Calculated properties

* GeSiO4 (space group I41md), -0.5% biaxial strain in the (001) plane: rigid-ion Morse (force field) energy relative to the unstrained cell 0.636 meV/atom, mean in-plane stress, positive in tension -2.314 GPa
* Ga2AlAs3 (space group No. 44), +1.6% strain applied along the [010] axis: GFN1-xTB (tight binding) energy relative to the unstrained cell 1.397 meV/atom, uniaxial stress, positive in tension 1.172 GPa
* GeSe (germanium selenide), freestanding sheet, +1.5% uniaxial strain along the shortest lattice vector: PET-OMat-S (machine-learned potential) energy relative to the unstrained cell 0.741 meV/atom, uniaxial stress, positive in tension 0.339 N/m
* NbPtS4, freestanding sheet, biaxial in-plane strain ε = +4.8%: vdW-DF-C09 energy relative to the unstrained cell 35.58 meV/atom, mean in-plane stress, positive in tension 3.300 N/m
* WMo3SeTe7 (space group No. 156), -1.5% strain applied along the [11-20] axis: rev-vdW-DF2 energy relative to the unstrained cell 2.332 meV/atom, uniaxial stress, positive in tension -2.003 GPa
* SiGe (space group Pmma), -1.6% uniaxial strain along [001]: GGA-PBEsol energy relative to the unstrained cell 1.824 meV/atom, uniaxial stress, positive in tension -1.642 GPa
* rutile TiO2 (space group P42/mnm), +0.5% biaxial strain in the (001) plane: r2SCAN+D3(BJ) energy relative to the unstrained cell 0.631 meV/atom, mean in-plane stress, positive in tension 1.938 GPa
* K4CuAgP2 (space group No. 12), (100)-plane biaxial strain: +1.5%: SevenNet-l3i5 (machine-learned potential) energy relative to the unstrained cell 1.234 meV/atom, mean in-plane stress, positive in tension 0.453 GPa
* Co2Cu3Al2 (space group R3m), +1% biaxial strain in the (0001) plane, other dimensions held: EAM (force field) energy relative to the unstrained cell 1.531 meV/atom, mean in-plane stress, positive in tension 1.897 GPa
* alumotantite (aluminum tantalate), (100)-plane biaxial strain: -3%: PET-OMat-S (machine-learned potential) energy relative to the unstrained cell 23.91 meV/atom, mean in-plane stress, positive in tension -12.89 GPa
* ScZnInO4 (space group R3m), -2.4% uniaxial strain along [11-20], other dimensions held: r2SCAN+rVV10 energy relative to the unstrained cell 6.117 meV/atom, uniaxial stress, positive in tension -6.654 GPa
* Sn3SiGe2 (space group No. 44), (001)-plane biaxial strain: -2%: GGA-PBEsol energy relative to the unstrained cell 6.766 meV/atom, mean in-plane stress, positive in tension -1.880 GPa
* Ga2Al2SbAs3 (space group Cm), +1.5% biaxial strain in the (010) plane: GGA-PBE energy relative to the unstrained cell 4.339 meV/atom, mean in-plane stress, positive in tension 1.871 GPa
* Mg2ZnO3 (space group No. 71), (001)-plane biaxial strain: +1.5%: CHGNet 0.3.0+D3(BJ) (machine-learned potential) energy relative to the unstrained cell 3.767 meV/atom, mean in-plane stress, positive in tension 4.245 GPa
* Ba2Zn3As2O2 (space group I4/mmm), +1.5% biaxial strain in the (100) plane: PBEsol+D3 energy relative to the unstrained cell 3.597 meV/atom, mean in-plane stress, positive in tension 2.011 GPa
* Ga2AlP3 (space group No. 156), uniaxial strain ∥ [1-100]: +2.4%, transverse dimensions constant: PET-OMat-S (machine-learned potential) energy relative to the unstrained cell 5.382 meV/atom, uniaxial stress, positive in tension 3.411 GPa
* Zr3GeO8 (space group No. 71), +1% strain applied along the [010] axis: rigid-ion Morse (force field) energy relative to the unstrained cell 1.803 meV/atom, uniaxial stress, positive in tension 4.773 GPa
* In3Ga2As5 (space group No. 8), (100)-plane biaxial strain: -2%: MACE-MPA-0+D3(BJ) (machine-learned potential) energy relative to the unstrained cell 6.492 meV/atom, mean in-plane stress, positive in tension -2.009 GPa
* HfZrS2Se2, freestanding sheet, biaxial in-plane strain ε = +2%: optB86b-vdW energy relative to the unstrained cell 8.141 meV/atom, mean in-plane stress, positive in tension 1.647 N/m
* YScV2Si4S4 (space group No. 107), (001)-plane biaxial strain: +1.6%: PET-MAD-S 1.6 (machine-learned potential) energy relative to the unstrained cell 6.338 meV/atom, mean in-plane stress, positive in tension 3.852 GPa
* MnHfO3 (space group No. 161), (0001) in-plane biaxial strain of +1.5%, no out-of-plane cell relaxation: SevenNet-l3i5 (machine-learned potential) energy relative to the unstrained cell 6.969 meV/atom, mean in-plane stress, positive in tension 5.870 GPa
* Ba2ZrTiO6 (space group No. 225), -0.5% strain applied along the [111] axis: r²SCAN energy relative to the unstrained cell 0.358 meV/atom, uniaxial stress, positive in tension -1.364 GPa
* Ba3MgNb2O9 (barium magnesium niobate) (space group No. 164), -3.6% strain applied along the [0001] axis: SevenNet-l3i5 (machine-learned potential) energy relative to the unstrained cell 12.61 meV/atom, uniaxial stress, positive in tension -7.979 GPa
* Ge9Si (space group I-4m2), +1.12% shear strain between [001] and [110]: GGA-PBE energy relative to the unstrained cell 0.499 meV/atom, shear stress 0.615 GPa
* diamond (carbon), (111)-plane biaxial strain: +1%: GGA-PBEsol energy relative to the unstrained cell 4.239 meV/atom, mean in-plane stress, positive in tension 12.20 GPa
* zircon thorium germanate, uniaxial strain ∥ [100]: -3%, transverse dimensions constant: SevenNet-0 (machine-learned potential) energy relative to the unstrained cell 11.72 meV/atom, uniaxial stress, positive in tension -8.828 GPa
* InTe (space group P63/mmc), +1.6% uniaxial strain along [11-20]: PBE+D3(BJ) energy relative to the unstrained cell 1.199 meV/atom, uniaxial stress, positive in tension 0.673 GPa
* W2MoSi6 (space group No. 21), (001)-plane biaxial strain: +0.5%: r²SCAN energy relative to the unstrained cell 0.917 meV/atom, mean in-plane stress, positive in tension 2.176 GPa
* CdZn2S2Te (space group No. 156), (11-20)-plane biaxial strain: -0.5%: Stillinger-Weber (force field) energy relative to the unstrained cell 0.526 meV/atom, mean in-plane stress, positive in tension -0.709 GPa
* Ga2AlPAs2 (space group No. 44), (001)-plane biaxial strain: +1%: GFN1-xTB (tight binding) energy relative to the unstrained cell 1.276 meV/atom, mean in-plane stress, positive in tension 0.877 GPa
* CdTe (cadmium telluride), -4.5% strain applied along the [111] axis: r2SCAN+rVV10 energy relative to the unstrained cell 11.27 meV/atom, uniaxial stress, positive in tension -2.150 GPa
* AuCu3-type ScIn3, (111) in-plane biaxial strain of -1.5%, no out-of-plane cell relaxation: r²SCAN energy relative to the unstrained cell 5.200 meV/atom, mean in-plane stress, positive in tension -2.430 GPa